When Eu(OH)$_2$·H$_2$O in #11 is calculated with r2SCAN meta-GGA, the electrons per atom (filled shells, H 1s) is 0.3 and the band centre from the Fermi level (filled shells, H 1s) is -10.11 eV.

We ran r2SCAN meta-GGA on GePtSb in #14 and found that its elastic constant (C11) is 223 GPa, its elastic constant (C12) is 64.4 GPa, its elastic constant (C13) is 72.0 GPa, its elastic constant (C22) is 282 GPa, its elastic constant (C23) is 58.1 GPa and its elastic constant (C33) is 218 GPa.